Calculated properties

1. Fe2Si3 (space group P-3m1): linear response in LDA largest Stoner factor 0.68